First-principles data

Within r²SCAN-D4/SMD//B3LYP-D4, H₂SO₄ attack on an In(OH)₂(H₂O)-PH₂ cluster representing InP with In–P bond rupture in aqueous medium (with 3 extra waters treated explicitly, 1 mol L⁻¹ preassembled etchant, metal first coordinates the incoming group) (remark: this method missed its lab check; includes the metal's uptake of water; the metal may hold too few waters) is found to have a free energy of the product complex with respect to the isolated reactants at 25 °C of -69.8 kJ mol⁻¹.

the Cu/Cu via interface, fcc (111) on both sides, with 12 H atoms/nm² at the interface (from bottom to top, no twist between close-packed directions, aligned leads) was studied in PBEsol + Landauer transport (remark: the same calculation in r2SCAN missed its lab check on sharp joins of pure metals; an idealized interface), where its area-specific resistance equals 0.244 fΩ m², its average probability of electron reflection equals 21.4 % and its G/A (Landauer) equals 0.8763 ×10¹⁵ S/m².

aniline adsorbed on a free monolayer of WSe2 (undissociated, 0.66 molecules/nm²) was studied in r²SCAN+rVV10, where its surface deformation energy equals 0.00 eV, its adsorbate contribution to the deformation energy equals 0.00 eV, its interaction energy between the deformed adsorbate and the deformed surface equals -0.62 eV and its nonlocal dispersion contribution to the adsorption energy equals -0.40 eV.

CH₃C(CH₃)C(CH₃)CH₃ adsorbate on Ru/Si-terminated RuSi(110) in the CsCl structure was studied in rev-vdW-DF2, where its zero-point energy change on adsorption (ΔZPE) equals 0.04 eV, its adsorbate net charge from Bader charge analysis equals -0.07 e, its work function shift on adsorption at 1 adsorbate per 0.97 nm² equals -0.98 eV and its maximum harmonic vibrational wavenumber of the adsorbate equals 3029 cm^-1.

Within LDA, rock salt AlN with Zn on 6.25% of the cation sites and Mo on 2.08% of the cation sites (stress-free, one quasi-random Al44Zn3MoN48 cell) (remark: not checked against measurements) is found to have a unit-cell dimension a of 4.037 Å.

interstitial O in amorphous In-Ga oxide (In:Ga = 1:1) (at a site where it rests at charge 0 as a peroxide ion, with O bonded to Ga at 1.97 Å, In at 2.23 Å, In at 2.53 Å, and O bonded to Ga at 1.85 Å, In at 2.34 Å) was studied in HISS (remark: a learned potential made the glass; not checked against measurements, and a related check on crystals missed; a single hole may be bound too weakly; one site in one model), where its trap depth Ec − Et (0/-) equals 0.26 eV, its trap depth Ec − Et (-/2-) equals 2.28 eV, its trap level Et − Ev (0/-) equals 3.28 eV and its trap level Et − Ev (-/2-) equals 1.25 eV.

Within GGA-PBEsol, monolayer NbOCl₂ in the NbOI₂ structure (under +2% biaxial strain, relaxed from a polar initial structure) (remark: the same calculation in r2SCAN+rVV10 missed its lab check) is found to have a polar displacement of the metals along the metal-oxygen chain axis of 0.178 Å.

Interstitial Si in PdSi (space group Pnma) was studied in RPBE + transition-state theory with r²SCAN vibrations (remark: the same calculation in r2SCAN missed its lab check on diffusion in compounds; its lowest form is Si on Pd's site plus Pd interstitial), where its lg D of the migrating defect in the [001] direction (c axis), D in cm² s⁻¹, 300 °C equals -7.4.